Calculated properties

With RPBE, we obtain for the neutral point defect V_Al (next to 3 As and 1 Sb) in Al2AsSb [R3m] (in-plane biaxial strain of +1.5%, (0001) orientation (pseudocubic {111}), 52-atom simulation cell, elemental phases as reference) (remark: doubtful: it includes the strain energy of another functional's geometry) a formation energy of 2.5 eV.

Calculations on the neutral point defect V_O (site 5 of 8) in MgZnO2 [Cm] (32-site supercell, all Δμ = 0 relative to the elemental phases) with r2SCAN meta-GGA yield a formation energy of 5.2 eV.

With GGA-PBE, we obtain for the neutral point defect V_Cl in rock-salt NaCl (Na-rich limit, 32-atom supercell) a formation energy of 0.9 eV.

Calculations on the neutral point defect Sc_Si in Sc4Ir7Si6 [Im-3m] (34-site supercell, all Δμ = 0 relative to the elemental phases) with r2SCAN meta-GGA yield a formation energy of 1.2 eV.

With GGA-PBEsol, we obtain for the neutral point defect N_i in FeIr3 [Pm-3m] (Fe-rich limit, 32-atom supercell) (remark: doubtful) a formation energy of 2.5 eV.

With PET-OMat-S+D3(BJ) (machine-learned potential), we obtain for the neutral point defect V_Mo (site 2 of 2) in WMo3S8 [Imm2] (24-site supercell, all Δμ = 0 relative to the elemental phases) a formation energy of 6.6 eV.

With PBEsol+D3, we obtain for the neutral point defect In_Sb (site 3 of 4) in Al2InGa3Sb6 [Cm] (36-site supercell, all Δμ = 0 relative to the elemental phases) (remark: doubtful: it includes the strain energy of another functional's geometry) a formation energy of 1.5 eV.

Calculations on a neutral Ge vacancy in ScAuGe [P63mc] (36-atom cell, from the pure elements) with r2SCAN meta-GGA (remark: doubtful: it includes the strain energy of another functional's geometry) yield a formation energy of 2.3 eV.

With GGA-PBEsol, we obtain for the neutral point defect C_i in Hf2TiC3 [I4/mmm] (30-site supercell, all Δμ = 0 relative to the elemental phases) a formation energy of 2.7 eV.

With PET-OMat-S (machine-learned potential), we obtain for the neutral point defect Li_i in GaAl2N3 [P3m1] (24-site supercell, all Δμ = 0 relative to the elemental phases) a formation energy of 1.4 eV.

With PBE+D3, we obtain for a neutral Al vacancy (4-fold site) in La3Al3N2O6 [Cm] (28-atom cell, from the pure elements) (remark: doubtful: it includes the strain energy of another functional's geometry) a formation energy of 8.2 eV.

With vdW-DF-C09, we obtain for the neutral point defect V_O in cubic WO3 (W-rich limit, 32-atom supercell) (remark: doubtful: it includes the strain energy of another functional's geometry) a formation energy of 0.7 eV.

Calculations on the neutral point defect V_Cu in Cu3TeS3Cl [R3m] (32-site supercell, all Δμ = 0 relative to the elemental phases) with PET-OMat-S (machine-learned potential) yield a formation energy of 0.4 eV.

Calculations on a neutral Hf vacancy in HfZrSe2Te2 [P2/m] (24-atom cell, from the pure elements) with PBE+D3(BJ) yield a formation energy of 5.0 eV.

With SCAN, we obtain for the neutral point defect As_Al (site 3 of 5) in GaAl5As4Sb2 [P1] (24-site supercell, all Δμ = 0 relative to the elemental phases) (remark: doubtful: it includes the strain energy of another functional's geometry) a formation energy of 2.4 eV.

With SevenNet-0 (machine-learned potential), we obtain for the neutral point defect V_O (site 1 of 2) in HfZrGe2O8 [I-4] (24-site supercell, all Δμ = 0 relative to the elemental phases) a formation energy of 4.0 eV.